A surface Al atom (bonded to 3 O, and to O of the adsorbate; 0.3 Å above the adsorbate-free surface's top heavy atom) beside intact adsorbed acetic acid on clean α-Al₂O₃(0001) surface (coverage 0.73 per nm²) was studied in PBEsol ΔSCF on r2SCAN+rVV10 geometries (remark: its calibration, in a metal, may not carry over; at best metastable, as a reacted form is lower), where its Al 2p3/2 BE (vs. E_vac of the adsorbate-free surface, one-point calibration to experiment) equals 78.44 eV.